{"formula": "Ag6Al", "sg": "R-3", "xc": "SevenNet-0 (machine-learned potential)", "volume [Å³ per atom]": 17.6}
{"formula": "SrPb4Se5", "sg": "Immm", "xc": "DFT (r2SCAN)", "volume [Å³ per atom]": 29.8}